Simulation summary

white tin (Sn) by GFN1-xTB (tight binding) → relative energy vs. the P63/mmc polymorph -680.8 meV per atom